{"formula": "Ba-Rh-In compound BaRh2In", "sg": "R-3m, rhombohedral", "xc": "HSE06", "remark": "doubtful: it includes the strain energy of another functional's geometry", "enthalpy of formation [eV per atom]": -0.46}
{"formula": "TiMo3", "sg": "Fm-3m", "xc": "LDA", "remark": "doubtful: it includes the strain energy of another functional's geometry", "enthalpy of formation [eV per atom]": -0.12}
{"formula": "W-Ir-Pt-Al compound W3IrPtAl3", "sg": "P3, trigonal", "xc": "r²SCAN", "enthalpy of formation [eV per atom]": -0.14}
{"formula": "Au-Cu-Sn compound Au2CuSn3", "sg": "Cmcm, orthorhombic", "xc": "r2SCAN+SOC", "remark": "doubtful: it includes the strain energy of another functional's geometry", "enthalpy of formation [eV per atom]": -0.07}
{"formula": "Ti-W-Al-Cu compound Ti2W10Al3Cu", "sg": "Fmm2, orthorhombic", "xc": "SevenNet-0 (machine-learned potential)", "enthalpy of formation [eV per atom]": -0.21}
{"formula": "zirconium niobium tantalum germanide Zr3Nb2TaGe4", "sg": "P2/m, monoclinic", "xc": "SevenNet-l3i5 (machine-learned potential)", "enthalpy of formation [eV per atom]": -0.64}
{"formula": "Ta2SnO6", "sg": "C2/m", "xc": "LDA", "remark": "doubtful: it includes the strain energy of another functional's geometry", "enthalpy of formation [eV per atom]": -2.78}
{"formula": "Si5Ge3SnC", "sg": "Cm, monoclinic", "xc": "PET-OMAD-S (machine-learned potential)", "enthalpy of formation [eV per atom]": 0.22}